stannite Cu2CdGeSe4 [I-42m], +2% biaxial strain in the (001) plane
functional: HSE06
calculated VBM–CBM gap: 0.71 eV
observed: unstrained Cu2CdGeSe4 (α, stannite type, I-42m): band gap 1.29 eV

rhombohedral Pt4GeS4Se [R3m, No. 160]
functional: r2SCAN
calculated VBM–CBM gap: 0.00 eV